Calculated properties

| compound | symmetry | functional | result |
|---|---|---|---|
| VSiTe | P4/nmm, #129 | r2SCAN+rVV10 | unscreened free-carrier plasma energy ħω_p 2.31 eV; lowest plasmon frequency 18.79 eV; solar absorptance of an opaque sample 55 %; daylight transmission at 10 nm thickness 28 %; mean imaginary dielectric constant ε₂ due to interband transitions at wavelengths of 800 to 2500 nm 13 |
| SrAu6Ga | R-3m, #166 | r2SCAN | unscreened free-carrier plasma energy ħω_p 4.21 eV; lowest of the three principal unscreened plasma energies 2.06 eV; lowest plasmon frequency 9.63 eV; quasi-static Q_LSPR (−ε1/ε2) at 633 nm 0.46; solar absorptance of an opaque sample 36 %; daylight transmission at 10 nm thickness 26 % |
| La2RuIrB2N2 | P-4m2 | r2SCAN | unscreened free-carrier plasma energy ħω_p 4.13 eV; lowest of the three principal unscreened plasma energies 2.09 eV; lowest plasmon frequency 11.12 eV; solar absorptance of an opaque sample 48 %; daylight transmission at 10 nm thickness 39 %; spectral width of the hyperbolic regime 0.23 eV |
| YSc3Ga4 | P4/mmm, #123 | r2SCAN | unscreened free-carrier plasma energy ħω_p 3.95 eV; lowest plasmon frequency 14.19 eV; quasi-static Q_LSPR (−ε1/ε2) at 633 nm 0.02; solar absorptance of an opaque sample 41 %; daylight transmission at 10 nm thickness 18 %; spectral width of the hyperbolic regime 0.00 eV |
| HfZrMoNi | F-43m, #216 | r2SCAN | unscreened free-carrier plasma energy ħω_p 3.61 eV; lowest plasmon frequency 11.13 eV; quasi-static Q_LSPR (−ε1/ε2) at 633 nm 0.24; solar absorptance of an opaque sample 37 %; daylight transmission at 10 nm thickness 23 %; mean imaginary dielectric constant ε₂ due to interband transitions at wavelengths of 800 to 2500 nm 65 |
| Ca3Pd4Si4 | I-43m | r2SCAN | unscreened free-carrier plasma energy ħω_p 3.76 eV; lowest plasmon frequency 13.99 eV; quasi-static Q_LSPR (−ε1/ε2) at 633 nm 0.17; solar absorptance of an opaque sample 45 %; daylight transmission at 10 nm thickness 31 %; mean imaginary dielectric constant ε₂ due to interband transitions at wavelengths of 800 to 2500 nm 23 |
| Ag2Nb3TeSe6 | Amm2 | r2SCAN | unscreened free-carrier plasma energy ħω_p 1.78 eV; lowest of the three principal unscreened plasma energies 1.23 eV; lowest plasmon frequency 0.65 eV; photon-energy span of the clear window above the plasmon 0.46 eV; solar absorptance of an opaque sample 62 %; daylight transmission at 10 nm thickness 36 % |
| La4Ag3Ga | P4/mmm, #123 | r2SCAN | unscreened free-carrier plasma energy ħω_p 3.50 eV; lowest of the three principal unscreened plasma energies 2.57 eV; lowest plasmon frequency 10.92 eV; quasi-static Q_LSPR (−ε1/ε2) at 633 nm 0.32; solar absorptance of an opaque sample 40 %; daylight transmission at 10 nm thickness 31 % |
| CaPtAs2 | P2/m | r2SCAN | unscreened free-carrier plasma energy ħω_p 2.66 eV; lowest of the three principal unscreened plasma energies 1.89 eV; lowest plasmon frequency 13.76 eV; solar absorptance of an opaque sample 59 %; daylight transmission at 10 nm thickness 31 %; spectral width of the hyperbolic regime 0.00 eV |
| MgHf2C | R-3m, #166 | r2SCAN | unscreened free-carrier plasma energy ħω_p 3.59 eV; lowest of the three principal unscreened plasma energies 2.61 eV; lowest plasmon frequency 14.92 eV; quasi-static Q_LSPR (−ε1/ε2) at 633 nm 0.03; solar absorptance of an opaque sample 45 %; daylight transmission at 10 nm thickness 25 % |
| InTiSe2 | R3m, #160 | r2SCAN | unscreened free-carrier plasma energy ħω_p 3.38 eV; lowest of the three principal unscreened plasma energies 1.61 eV; lowest plasmon frequency 7.42 eV; solar absorptance of an opaque sample 53 %; daylight transmission at 10 nm thickness 49 %; spectral width of the hyperbolic regime 0.00 eV |
| TiZn2Sn | P4/mmm | r2SCAN | unscreened free-carrier plasma energy ħω_p 4.81 eV; lowest of the three principal unscreened plasma energies 4.67 eV; lowest plasmon frequency 14.84 eV; solar absorptance of an opaque sample 48 %; daylight transmission at 10 nm thickness 23 %; spectral width of the hyperbolic regime 0.00 eV |